Computed values

## Fe₇Co (C2/m, no. 12), uniaxially strained by -1.5% along [001]
MACE-MPA-0 (machine-learned potential) results
energy relative to the unstrained cell: 2.814 meV/atom
uniaxial stress, positive in tension: -5.122 GPa

## Zr2P2ClBr, sheet
DFT (PBEsol) results
remark: doubtful: the gap is so narrow that the bands may be crossed or inverted
theoretical band gap: 0.08 eV

## cubic barium metatitanate
HSE03 results
theoretical smallest direct gap: 3.089 eV
measured: band gap 3.41 eV (thermal gap from high-temperature equilibrium conductivity (above 600 C), conductivity minimum vs PO2)

## Y₂V₁₇B₃ (R3̄m, no. 166)
DFT (PBE) results
energy of formation: 0.03 eV per atom